First-principles data

## Mn5Co6Al (Cmmm, orthorhombic)
r2SCAN results
mean interband contribution to Im ε between 800 and 2500 nm: 32.6
mean absorption cross section per unit volume of a small sphere in water at wavelengths from 700 to 1350 nm: 7.66 μm² per μm³
mean absorption cross section per unit volume of a small sphere in water at wavelengths from 400 to 700 nm: 8.4 μm² per μm³

## DyScSb (P4/nmm, tetragonal)
r2SCAN results
mean interband contribution to Im ε between 800 and 2500 nm: 18.5
mean absorption cross section per unit volume of a small sphere in water at wavelengths from 700 to 1350 nm: 7.7 μm² per μm³
mean absorption cross section per unit volume of a small sphere in water at wavelengths from 400 to 700 nm: 14.7 μm² per μm³

## Lu11Ge10 (I4/mmm, tetragonal)
r2SCAN results
mean interband contribution to Im ε between 800 and 2500 nm: 26.8
mean absorption cross section per unit volume of a small sphere in water at wavelengths from 700 to 1350 nm: 4.3 μm² per μm³
mean absorption cross section per unit volume of a small sphere in water at wavelengths from 400 to 700 nm: 12.1 μm² per μm³

## BaY2O2 (I4/mmm, tetragonal)
r²SCAN+rVV10 results
mean interband contribution to Im ε between 800 and 2500 nm: 16.8
mean absorption cross section per unit volume of a small sphere in water at wavelengths from 700 to 1350 nm: 19.3 μm² per μm³
mean absorption cross section per unit volume of a small sphere in water at wavelengths from 400 to 700 nm: 34.7 μm² per μm³